DFT results

compound, space group, method, remark, direct absorption onset at α = 1 μm⁻¹ [eV], calculated onset energy in excess of the band gap E_g [eV], direct absorption onset at α = 10 μm⁻¹ [eV], 589 nm absorption coefficient due to k-conserving transitions [per μm], ideal PCE at 0.5 μm absorber thickness (direct transitions only) [%]
potassium hexafluoroarsenate, #148, r2SCAN shifted to the HSE06 gap, -, 8.66, 0.50, 9.03, 0.00, 0.0
Cs2RbHoF6, #14, r2SCAN shifted to the HSE06 gap, 4f levels left out, 8.62, 0.10, 9.61, 0.00, 0.0